Simulation summary

Formula  Symmetry  Case  Theory  Remark  Defect formation energy [eV]
W2S3Se  P3m1  neutral W vacancy (next to 6 S), under +1% of biaxial strain in the (0001) plane, 24-atom cell, from the pure elements  MACE-MPA-0+D3(BJ) (machine-learned potential)  -  4.57
orthorhombic MoCr2Ge6  C222  neutral Ge vacancy (next to 2 Cr, 5 Ge and 3 Mo), supercell size: 36 atoms, reference: pure elements  MACE-MPA-0+D3(BJ) (machine-learned potential)  -  0.49
monoclinic BiSb3Te6  Cm  neutral Te-on-Sb antisite (site 2 of 3), supercell size: 30 atoms, reference: pure elements  PET-MAD-S 1.6 (machine-learned potential)  doubtful: it includes the strain energy of another functional's geometry  0.90
orthorhombic WMoN2  Pmm2  neutral W vacancy, supercell size: 32 atoms, reference: pure elements  DFT-r2SCAN  doubtful: it includes the strain energy of another functional's geometry  -2.24
hexagonal NbWS2Se2  P-6m2  neutral W vacancy, supercell size: 24 atoms, reference: pure elements  DFT (LDA)  doubtful: it includes the strain energy of another functional's geometry  6.22
cubic Zn4TeSe3  P-43m  neutral Te-on-Se antisite, supercell size: 32 atoms, reference: pure elements  MACE-MPA-0 (machine-learned potential)  -  0.48
Nb2CAs MAX phase  P63/mmc  neutral As vacancy, 32-atom cell, from the pure elements  PET-OMat-S (machine-learned potential)  -  1.81
hexagonal NbMoSe4  P-6m2  neutral Mo vacancy, supercell size: 24 atoms, reference: pure elements  rev-vdW-DF2  -  5.02